First-principles data

Task: estimate the PBEsol ΔSCF on r2SCAN+rVV10 geometries result for a surface Zr atom (bonded to 6 O, and to N of the adsorbate; 1.2 Å below the adsorbate-free surface's top heavy atom) beside intact adsorbed SiMe3(NHSiMe3) on hydroxylated monoclinic ZrO2(-111), with 4.5 bridging OH per nm² (coverage 0.75 per nm²) (remark: its lab check passed, but had no case like this; a bond of the surface opens; less sure for a transition metal in a compound).
Answer: core-level Zr 3d5/2 binding-energy shift (relative to the substrate's own line) 0.21 eV

Q: What does optB88-vdW//rev-vdW-DF2 give for Ru(cyclo[C(CH2CH3)CCHCHCH])(dmpd) adsorbed on Ru(10-15) (dmpd: 2,4-dimethylpentadienyl) (remark: the same calculation in rev-vdW-DF2 missed its lab check)?
A: The formation energy (against Ru(s), CH4(g) and H2(g)) is 9.17 eV.

Task: estimate the r2SCAN ΔSCF result for interstitial hydrogen (H_{i}) in zircon-type ZrSiO4 (charge +1, atom: Si with 4 O at 1.60 to 1.71 Å, 2.2 Å from the defect) (remark: such values missed their lab check; the frozen core may make Si's shifts 10 to 20% too large).
Answer: core-level Si 2p binding-energy shift (relative to the perfect crystal) 0.86 eV, initial-state part of the Si 2p shift (relative to the perfect crystal) 0.80 eV and final-state (screening) part of the Si 2p shift (relative to the perfect crystal) 0.06 eV

Task: estimate the r2SCAN on HSE06 geometries result for a nitrogen substitutional on oxygen neighboring a carbon substitutional on aluminum (N_{O}–C_{Al}) in α-Al2O3 (space group R-3c) (charge +1, spin 1/2, about C1 symmetry, nucleus: O with 3 Al at 1.80 to 1.93 Å, 2.49 Å from the atom with the most spin) (remark: this charge is never the stable one; in a test radical the isotropic part was over 25% off the all-electron value).
Answer: isotropic ¹⁷O hyperfine coupling a -48.2 MHz and axial ¹⁷O hyperfine coupling b (A∥ = a + 2b) -39.5 MHz